DFT-PBE run on LiRbS (100) (space group P4/nmm), 10.9 Å film finished: ionization potential = 3.62 eV
r²SCAN+rVV10 run on SnPbTe2 (010) (space group C2/m), 4.6 Å film finished: ionization potential = 4.68 eV